DFT results

crystal	space group	system	functional	remark	result
Ga₅InP₆	Pmm2	neutral gallium monovacancy (site 2 of 3), 24-atom cell	DFT (PBEsol)	-	mean outward shift of the defect site's first shell of neighbours -0.162 Å; largest shift of a host atom 0.245 Å
CaZn2Ga3	P6/mmm	Ni substituting for Zn, 1 in 12	DFT (PBEsol)	-	substitution energy -0.81 eV
ordered Hf₂.₅Zr₀.₅Co₂	P4/mmm	(110) surface, 6.7 Å film	DFT (PBEsol)	-	work function 3.94 eV
Co₄LaB₄	P4₂/n	(001) surface, 5.6 Å film	hybrid DFT (HSE06)	-	density of states within about 0.2 eV of the Fermi level 0.388 states/eV per atom
Al₂AuCa	Cmcm	-	HSE12	-	density of states within about 0.4 eV of the Fermi level 0.250 states/eV per atom
Sn₃Sb₂As	I4/mmm	(001) surface, 17.9 Å film	r2SCAN+SOC	doubtful: it includes the strain energy of another functional's geometry	surface energy 0.27 J/m²
Al₃YO₆	C2/c	-	r2SCAN+D3(BJ)-ATM	-	volume 10.6 Å³ per atom
SnAg₅Mg₆	Immm	antimony on the tin site, 1 in 4	DFT (r2SCAN)	-	mean distance from the doped site to its 14 nearest neighbours 3.163 Å; change in volume per atom 0.242 %